First-principles data

| compound | symmetry | system | theory | ground-state q_Bader(Ti) [e] |
|---|---|---|---|---|
| monoclinic hafnia | #14 | pair made of a Ti dopant on a Hf site and a C dopant on an O site, charge -2, on the O site with 4 Hf at 2.14 to 2.25 Å, atom: Ti with 1 C at 1.91 Å and 6 O at 2.00 to 2.44 Å, part of the defect | r2SCAN meta-GGA | 2.09 |